Compound  Symmetry  Case  Functional  Remark  Result  lab value
NbTaW<sub>2</sub>  P2/m  -  DFT-r2SCAN  -  electronic density of states near the Fermi level (within about 0.2 eV) 0.723 states/eV per atom; ⟨v<sub>F</sub>⟩ 5.564 10⁵ m/s  -
Cs2PbSnBr6  Fm-3m  -  DFT (LDA)  -  calculated minimum direct energy gap 0.941 eV  -
BiO<sub>2</sub>Y<sub>2</sub>  I4/mmm  under biaxial strain of +1.5% in the (001) plane  DFT (LDA)  -  strain energy 5.337 meV atom⁻¹; direction-averaged in-plane stress σ<sub>ip</sub> (positive for tension) 2.938 GPa  -
Au4Zn  R-3m  +1.2% biaxial strain in the (0001) plane  MACE-MPA-0 (machine-learned potential)  -  strain energy 1.643 meV atom⁻¹; direction-averaged in-plane stress σ<sub>ip</sub> (positive for tension) 1.214 GPa  -
BrMg<sub>2</sub>P  -  nanosheet  LAK  doubtful  electron affinity (EA) 3.25 eV  -
GeSi4C5  I-4m2  -  DFT-HSE06  -  calculated energy gap 2.29 eV  -
Al<sub>10</sub>MoW  P312  under 16 GPa pressure  DFT-PBE  -  lattice constant a 4.735 angstrom; lattice parameter c 8.606 angstrom; theoretical density 5.462 g/cm3; average distance from each atom to its closest neighbor 2.665 angstrom; smallest first-neighbour distance of tungsten 2.670 angstrom; longest center-to-vertex distance in the W coordination polyhedron 2.734 angstrom  -
Pd<sub>2</sub>PtSi<sub>4</sub>Ti  Pm  -  DFT-PBE  -  lattice constant a 5.850 angstrom; unit cell dimension b 3.201 angstrom; lattice parameter c 6.532 angstrom; theoretical density 7.713 g/cm3; average distance from each atom to its closest neighbor 2.493 angstrom; β (conventional cell) 90.44 °  -
SnTe  P6<sub>3</sub>/mmc  input structure: wurtzite (B4)  DFT-PBEsol  -  E − E<sub>rocksalt</sub> 174.7 meV atom⁻¹  -
SiSn  P6<sub>3</sub>mc  under 2 GPa pressure  DFT-r2SCAN  -  calculated energy gap 0.52 eV  -
FeKSe<sub>2</sub>  C2/c  -  DFT-PBEsol  -  maximum site-projected spin moment 2.625 μB  ordered moment = 3 μB (for Fe, moment perpendicular to chain)
MoTi<sub>2</sub>V<sub>2</sub>W  C2/m  -  DFT-PBE  -  electronic density of states near the Fermi level (within about 0.2 eV) 1.250 states/eV per atom; Voigt–Reuss–Hill shear modulus 51.76 GPa; VRH Young's modulus 141.6 GPa  -
AlGaInP<sub>3</sub>  Cm  +1% uniaxial strain parallel to [010]  DFT-PBEsol  -  lattice constant a 13.09 angstrom; unit cell dimension b 3.989 angstrom; lattice parameter c 5.569 angstrom; theoretical density 3.841 g/cm3; average distance from each atom to its closest neighbor 2.386 angstrom; smallest first-neighbour distance of indium 2.522 angstrom  -
MnP  P6<sub>3</sub>/mmc  -  DFT-PBEsol  -  magnetic moment per atom 0.94 μB per atom  MnP (Pnma): saturation moment per atom = 0.645 μB (0 K)
As<sub>2</sub>Ge<sub>4</sub>Nb<sub>3</sub>Sb<sub>2</sub>Ta  I4mm  -  DFT-PBEsol  -  theoretical density 8.947 g/cm3; average distance from each atom to its closest neighbor 2.692 angstrom; lattice constant a 5.123 angstrom; lattice parameter c 16.17 angstrom; average As-site bond length (17 nearest neighbors) 3.258 angstrom  -
hcp Zr  -  under biaxial strain of +1% in the (10-10) plane  MACE-MPA-0 (machine-learned potential)  -  minimum optical phonon frequency ω<sub>min</sub> at the Γ point (imaginary modes negative) 63.82 1/cm  -
MgO<sub>3</sub>Ti  C2/m  under biaxial strain of +3% in the (001) plane  DFT-PBE  -  longest center-to-vertex distance in the Mg coordination polyhedron 2.000 angstrom; ε<sub>zz</sub> (z normal to the (001) plane) -2.698 %  -
AgTe  P6<sub>3</sub>mc  -  SCAN  -  electronic density of states near the Fermi level (within about 0.2 eV) 0.744 states/eV per atom; ⟨v<sub>F</sub>⟩ 4.999 10⁵ m/s  -
BaClI  F-43m  cell parameters taken from SrClI  GW (G0W0@PBE)  -  calculated energy gap 6.38 eV  -
Al<sub>2</sub>As<sub>3</sub>Ga<sub>2</sub>Sb  Amm2  -  PET-MAD-S 1.6+D3(BJ) (machine-learned potential)  without LO-TO splitting  highest-frequency Γ mode without LO–TO splitting 376 1/cm  -
AlIn<sub>2</sub>N<sub>3</sub>  P3m1  under biaxial strain of -2% in the (0001) plane  DFT-PBE  -  ε<sub>zz</sub> (z normal to the (0001) plane) 1.224 %  -
B19 IrW  Pmma  applied [001]–[010] shear of +3.38%  DFT-r2SCAN  -  average distance from each atom to its closest neighbor 2.721 angstrom; smallest first-neighbour distance of tungsten 2.721 angstrom; longest center-to-vertex distance in the W coordination polyhedron 2.848 angstrom  -
GeSi<sub>5</sub>W<sub>3</sub>  Imm2  -  DFT-PBE  -  longest center-to-vertex distance in the Ge coordination polyhedron 2.689 angstrom  -
Ba<sub>2</sub>O<sub>6</sub>SnTi  P4/mmm  under biaxial strain of -3% in the (110) plane  rigid-ion Morse (force field)  -  volume per atom 12.9 A^3/atom  -